MACE-MPA-0+D3(BJ) (machine-learned potential) run on β-GaS (space group P63/mmc), -0.75% biaxial strain in the (0001) plane finished: energy relative to the unstrained cell = 1.165 meV/atom, mean in-plane stress, positive in tension = -1.155 GPa
PET-OMat-S (machine-learned potential) run on HfSeTe, sheet, biaxially strained in plane by +3.6% finished: energy relative to the unstrained cell = 20.70 meV/atom, mean in-plane stress, positive in tension = 2.012 N/m
PBEsol run on Ti2LaKO6 (space group I-42m, No. 121), -1.5% biaxial strain parallel to (001) finished: energy relative to the unstrained cell = 5.745 meV/atom, mean in-plane stress, positive in tension = -5.311 GPa
LDA run on AlTlSe2 (space group I4/mcm, No. 140), +2.25% biaxial strain parallel to (100) finished: energy relative to the unstrained cell = 6.038 meV/atom, mean in-plane stress, positive in tension = 1.779 GPa
AM05 run on silicon dioxide (space group C2/c, No. 15), -0.8% biaxial strain parallel to (010) finished: energy relative to the unstrained cell = 0.942 meV/atom, mean in-plane stress, positive in tension = -0.657 GPa
LDA run on Sb3As (space group R-3m, No. 166), -1.5% biaxial strain parallel to (0001) (remark: doubtful) finished: energy relative to the unstrained cell = 4.239 meV/atom
PET-OMAD-S (machine-learned potential) run on NaTl-type lithium aluminide, +2% [001] uniaxial strain finished: energy relative to the unstrained cell = 0.788 meV/atom, uniaxial stress, positive in tension = 0.790 GPa
PBE run on ordered Hg0.5Zn0.5Te (space group R3m, No. 160), +1.2% biaxial strain parallel to (11-20) finished: energy relative to the unstrained cell = 1.909 meV/atom, mean in-plane stress, positive in tension = 0.811 GPa
PBE run on TiSiC2 (space group P63mc, No. 186), -2% biaxial strain parallel to (0001) finished: energy relative to the unstrained cell = 10.51 meV/atom, mean in-plane stress, positive in tension = -7.312 GPa
PBE run on ordered AgCl0.5Br0.5 (space group Imma, No. 74), +1.2% biaxial strain parallel to (001) finished: energy relative to the unstrained cell = 0.618 meV/atom, mean in-plane stress, positive in tension = 0.426 GPa
PBEsol run on Nb3TiCN3 (space group P4/mmm, No. 123), +2% biaxial (001) strain at constant perpendicular cell length (remark: doubtful) finished: energy relative to the unstrained cell = 18.05 meV/atom
PBE run on ordered GaP0.25As0.5Sb0.25 (space group Amm2, No. 38), -1% [010] uniaxial strain finished: energy relative to the unstrained cell = 0.834 meV/atom, uniaxial stress, positive in tension = -1.015 GPa